1. gas-phase reaction Mn(iPr-amd)2 + HF → MnF(iPr-amd) + HiPr-amd, iPr-amd: N,N'-diisopropylacetamidinato: PBE0-D3(BJ) (remark: not checked against measurements) 298 K reaction enthalpy 0.3 kJ/mol, reaction entropy at 298 K and 1 bar 59 J/(mol K)
2. wurtzite Al$_{0.75}$Sc$_{0.25}$N with carbon and oxygen impurities occupying 2.08% and 2.08% of the anion sublattice, respectively, 0 GPa, Al$_{36}$Sc$_{12}$CN$_{46}$O quasirandom supercell, single configuration: PBEsol open-circuit LA velocity along c, v$_{L}$^D 8.94 km s⁻¹
3. pyridine adsorbed on a free monolayer of WSe2, coverage 0.66 per nm², intact: rev-vdW-DF2//r2SCAN+rVV10 (remark: not checked against measurements) adsorption energy (negative if bound) -0.42 eV
4. interstitial Y atom in amorphous hydrogenated silicon nitride, a-SiN:H, containing 20 at.% H, charge q = +3, E$_{F}$ − E$_{VBM}$ = E$_{g}$/2, mean of the per-cell minimum-energy sites: HSE06 on r2SCAN geometries (remark: not checked against measurements; the glass is a bond-switching model) solution energy (atomic Y reference) -4.37 eV
5. Si(001)-(2×1):Cl, reaction BH3(g) + Cl* → BH2* + HCl(g) (exchange with a surface group; the two bonds swap partners) at a surface Si atom, simulation cell of area 2.36 nm²: RPBE//r2SCAN+rVV10 (remark: not checked against measurements) energy barrier relative to the adsorbed reactants 2.07 eV, transition state energy E$_{TS}$ referenced to the non-interacting reactants 2.19 eV, reverse activation energy relative to the adsorbed products 1.40 eV, maximum rise in energy from any state to a later one on the full reaction and desorption profile 2.19 eV
6. ZrO$_{2}$ with the monoclinic P21/c structure, Sb acceptors on 6.25% of the cation sublattice, O-site vacancies (1.56%) providing charge compensation, 0 GPa, Zr$_{30}$Sb$_{2}$O$_{63}$ quasirandom supercell, single configuration: r2SCAN+rVV10 mean Sb charge state from Bader partitioning, positive for electron loss 2.03 e, mean Zr charge state from Bader partitioning, positive for electron loss 2.68 e, mean O charge state from Bader partitioning, positive for electron loss -1.34 e
7. one Ca atom on freestanding single-layer h-BN with an isolated N monovacancy, at the saddle point for penetration through the sheet: r2SCAN+rVV10 height above the mid-plane of the sheet 0.10 Å, Bader charge of Ca 1.45 e, Ca magnetic moment (Hirshfeld) 0.10 Bohr magnetons, net magnetic moment (spin) 1 Bohr magnetons, minimum Ca–N separation 2.08 Å, minimum Ca–B separation 2.44 Å
8. amorphous indium gallium oxide with an atomic In:Ga ratio of 1:5, O atom (bonded to 3 In and 1 Ga; 2.87 Å from the defect) at interstitial H (charge -1; as a hydroxyl; nearest metals Ga at 2.5 Å, In at 2.5 Å, Ga at 2.5 Å, Ga at 2.8 Å and In at 2.9 Å): HSE06 on r2SCAN geometries (remark: such values missed their lab check; a learned potential made the glass; metals trap two of the electrons, and in HSE06 such forms are almost never as stable as charge +1) ¹⁷O quadrupolar coupling constant C_Q 3.09 MHz
9. amorphous In-Ga-Zn oxide (In:Ga:Zn = 3:1:1), In atom (bonded to 5 O; 3.41 Å from the defect) at interstitial H (charge +1; as a hydroxyl; nearest metals In at 2.4 Å, In at 2.8 Å, Zn at 2.8 Å, In at 2.8 Å and In at 2.9 Å): HSE06 on r2SCAN geometries (remark: such values missed their lab check, which had only other elements; a learned potential made the glass) ¹¹⁵In quadrupole coupling C_Q (eQV_zz/h) -87 MHz
10. amorphous TiO2 with 4.1 OH per nm², reaction Ru(tmm)(CO)3 → Ru(tmm)(CO)2* + CO (Ru(tmm)(CO)3 = tricarbonyl(trimethylenemethane)ruthenium) at a full inhibitor layer of 3-hexyne (bound by hexyne + H* → C6H11*; 2.7 per nm²), less one molecule per cell,, 1.46 nm² cell: rev-vdW-DF2//r2SCAN+rVV10 (remark: not checked against measurements; one patch of a glass that a learned potential made) reaction energy from the separated reactants to the adsorbed products 0.74 eV
11. amorphous In-Ga oxide (In:Ga = 1:1), O atom (bonded to 1 In and 2 Ga at 1.82 to 2.14 Å), defect-free, quenched sample 4: LAK on r2SCAN geometries (remark: such values missed their lab check; a learned potential made the glass) ¹⁷O quadrupolar coupling constant C_Q 6.15 MHz
12. the reaction CHCHCHCHCH* → CHCHCHCHC* + H* on Rh(111): rev-vdW-DF2 length of the breaking C-H bond in the transition state 1.57 Å, abs(ν$_{imag}$) at the TS, rigid slab 776 cm^-1, net Bader charge of the adsorbate at the transition state -0.45 e, ZPE difference between transition state and initial state -0.12 eV